a-InGaZnO (In:Ga:Zn = 3:1:2), Ga atom (bonded to 5 O; 3.88 Å from the defect) at interstitial H (charge +1; as a hydroxyl; nearest metals Zn at 2.4 Å, In at 2.7 Å, In at 2.7 Å, In at 2.7 Å and Ga at 3.4 Å)
functional: r²SCAN
remark: not checked against measurements; a learned potential made the glass; without the cell's charged background, about 0.2 eV higher per unit of positive charge; with the core hole its sign may differ
initial-state chemical shift of the Ga 1s binding energy from its mean in the defect-free film: -0.05 eV
Ga 1s BE shift (initial state only, same atom, defective minus pristine): -0.01 eV

a-InGaZnO (In:Ga:Zn = 1:3:2), Ga atom (bonded to 5 O; 2.44 Å from the defect) at an O vacancy holding two H (charge +2; as one H on metal and a hydroxyl; the missing O was bonded to 1 Ga and 3 Zn; nearest metals Ga at 1.7 Å, Zn at 2.1 Å, Zn at 2.2 Å, Zn at 2.7 Å and Ga at 3.0 Å)
functional: r²SCAN
remark: not checked against measurements; a learned potential made the glass; includes a lasting rearrangement of the glass; without the cell's charged background, about 0.2 eV higher per unit of positive charge; with the core hole its sign may differ
initial-state chemical shift of the Ga 1s binding energy from its mean in the defect-free film: -0.02 eV
Ga 1s BE shift (initial state only, same atom, defective minus pristine): 0.03 eV

amorphous ternary oxide containing indium and gallium in a mole ratio of 1 to 1, Ga atom (bonded to 4 O; 3.58 Å from the defect) at interstitial H (charge +1; as a hydroxyl; nearest metals Ga at 2.4 Å, In at 2.6 Å, Ga at 2.9 Å, In at 3.0 Å and In at 3.2 Å)
functional: r²SCAN
remark: not checked against measurements; a learned potential made the glass; without the cell's charged background, about 0.2 eV higher per unit of positive charge; with the core hole its sign may differ
initial-state chemical shift of the Ga 1s binding energy from its mean in the defect-free film: 0.04 eV
Ga 1s BE shift (initial state only, same atom, defective minus pristine): 0.07 eV

underdense amorphous InGaZnO4 of density 5.53 g/cm³, Ga atom (bonded to 4 O; 3.79 Å from the defect) at interstitial H (charge -1; as H on metal; nearest metals Zn at 1.7 Å, In at 1.9 Å, Ga at 3.1 Å, Ga at 3.4 Å and Zn at 3.4 Å)
functional: r²SCAN
remark: not checked against measurements; a learned potential made the glass; usually not the lowest form at this charge; without the cell's charged background, about 0.2 eV higher per unit of positive charge; with the core hole its sign may differ
initial-state chemical shift of the Ga 1s binding energy from its mean in the defect-free film: -0.20 eV
Ga 1s BE shift (initial state only, same atom, defective minus pristine): 0.01 eV